DFT results

We ran MACE-MPA-0 (machine-learned potential) on SrLaCu2Sb2 (space group P-3m1) and found that its Hill-averaged shear modulus GH is 32.01 GPa, its Young's modulus (Voigt–Reuss–Hill average) is 79.61 GPa, its elastic tensor component C11 is 110.3 GPa, its elastic tensor component C12 is 41.43 GPa, its elastic tensor component C13 is 28.91 GPa and its elastic tensor component C33 is 65.94 GPa.
We ran DFT-PBEsol on Y3HfNi8 (space group R3m) and found that its density of states N(E) averaged over approximately EF ± 0.4 eV is 0.676 states/eV per atom.
When AgYSTe (space group C2/m, no. 12) is calculated with hybrid DFT (HSE06), the volume per atom is 25.7 Å³/atom.
When Mg2HfO4 (space group C2/m) is calculated with MS-B86bl, the calculated bandgap energy is 4.25 eV.